Simulation summary

## hydroxylated m-HfO2(-111) with 2.3 terminal OH, 2.3 bridging OH and 2.3 H2O per nm², O atom (bonded to Ru; one of 2 alike) of intact adsorbed RuO4, coverage = 0.76/nm2
r2SCAN+rVV10 results
remark: a bond of the surface opens
r(O-Ru): 1.70 Å
height h above the top non-H atom of the adsorbate-free slab: 0.9 Å